{"compound": "orthorhombic CdP₂", "method": "DFT-r2SCAN", "⟨V_Bader⟩(Cd) [Å3]": 22.9, "⟨V_Bader⟩(P) [Å3]": 23.6}
{"compound": "Pd₂Tl", "space_group": "Pnma", "method": "DFT-r2SCAN", "enthalpy of formation [eV/atom]": -0.24}